First-principles data

formula	space group	theory	result
SrCaAgTe3	Cmcm	r2SCAN+rVV10	average Ag Bader charge 0.00 e; average Sr Bader charge 1.49 e; average Ca Bader charge 1.45 e; average Te Bader charge -0.98 e
monoclinic MnBaP₂O₇	#14	r2SCAN+U	average Ba Bader charge 1.70 e; average Mn Bader charge 1.59 e; average P Bader charge 3.87 e; average O Bader charge -1.58 e